compound & symmetry & case & theory & remark & highest phonon wavenumber at q = 0 (without LO–TO splitting) [cm^-1] \\
\hline
Co$_2$Ag$_3$Ru & #10 & - & PET-OMat-S (machine-learned potential) & without LO-TO splitting & 225 \\
GeS & - & sheet & PET-OMAD-S (machine-learned potential) & without LO-TO splitting & 350 \\